DFT results

[DFT-HSE06] N on O's site near the interface of amorphous SiO2 on amorphous InGaZnO4, 1.3 Å into the amorphous InGaZnO4 from interface 1, at a site bonded to 1 Ga + 2 In (remark: one site in one model; a metastable level; the glass itself may hold the carrier; includes a wider rearrangement of the stack; an unsure charge correction; this method missed its lab check): thermodynamic charge-state transition energy (+4/0) measured from the valence band top of amorphous InGaZnO4 = 1.93 eV
[HISS] aluminum on the gallium site near the interface of a-Al2O3 on a-InGaZnO4, layer: amorphous InGaZnO4, distance from interface 1: 2.2 Å, bonded atoms: 5 O (remark: one site in one model; a metastable level in HSE06; includes a wider rearrangement of the stack; involves a charge at which the stack's own anions bond to each other; the same calculation in HSE06 missed its lab check): thermodynamic charge-state transition energy (+2/+1) measured from the valence band top of amorphous InGaZnO4 = 2.42 eV